V₁₀InGa in C2/m, biaxial ε∥ = +1%, (100) plane by PET-OMAD-S (machine-learned potential) => volume 13.8 Å³ per atom
MgZnSn₂Se₃Te in Cm by HSE12s => CBM effective mass 0.22 m₀
antiperovskite Mn3ZnN in Pm-3m by DFT-PBEsol => lowest optical-branch frequency at the BZ center (negative for an imaginary mode) 157.0 cm^-1
Na₂LiCe₃S₆ in C2/m by AM05 (remark: doubtful: it includes the strain energy of another functional's geometry) => ΔEf -1.63 eV atom⁻¹
Ga₄AlP₅ in I4̄ by HISS => bulk modulus B 96 GPa
Ti5Co in P4/mmm by DFT-r2SCAN => calculated density 5.192 g/cm3, ⟨dNN⟩ 2.718 Å, lattice parameter a 2.973 Å, unit-cell edge length c 10.79 Å, average distance from the Co site to its 8 nearest neighbors 2.581 Å
BaLi₄As₂ in R3̄m by DFT-r2SCAN (remark: without LO-TO splitting) => highest Γ-point phonon frequency 401 cm^-1
V₃Ru₂Ir in C2/m by OFR2 => DOS within ~0.2 eV of EF 1.328 states/eV per atom
MnIrCoGe in F4̄3m, at a pressure of 3 GPa by DFT-r2SCAN (remark: without LO-TO splitting) => highest Γ-point phonon frequency 263 cm^-1
In₃AlAs₂Sb₂ in P3m1, at a pressure of 2 GPa by MACE-MPA-0+D3(BJ) (machine-learned potential) => volume 28.8 Å³ per atom
MgYAl₄ in P3̄m1 by DFT-r2SCAN => volume 19.2 Å³ per atom
SnI2 in P3m1, +2.25% shear strain between [0001] and [1-100] by rVV10 => total energy per atom referenced to zero strain 0.536 meV per atom, σ_shear 0.184 GPa